Simulation summary

Cs4NaSnWO3F9 (R3m, no. 160) was studied in DFT-HSE06, where its calculated bandgap equals 5.24 eV.

Mg12Hg3SnTe16 (P-4m2, no. 115) (non-spin-polarized) was studied in HSEsol, where its calculated bandgap equals 0.44 eV.

Within DFT-HSE06, chalcopyrite BeSnAs2 is found to have a calculated bandgap of 1.34 eV.

Cs2ZnSe2 (I4/mmm, no. 139) was studied in G0W0 with spin-orbit coupling, where its calculated bandgap equals 3.89 eV.

Ge4Se7F2 (C2, no. 5) was studied in DFT-HSE06, where its calculated bandgap equals 2.48 eV.

Within an optimally tuned hybrid with spin-orbit coupling, As4S3 (P21/m, no. 11) is found to have a calculated bandgap of 3.40 eV.

LiBeAlSi3As6 (P21) was studied in DFT-HSE06, where its calculated bandgap equals 1.67 eV.

Within DFT-HSE06, titanite-type CaAlSiO4F is found to have a calculated bandgap of 7.28 eV.